Compound & Space group & Functional & Average volume per atom [A^3/atom] \\
\hline
O$_{24}$VZr$_{11}$ & P1, no. 1 & r2SCAN+U & 11.7 \\
C$_{41}$Si$_{39}$ & Cm, no. 8 & HSE06 & 10.2 \\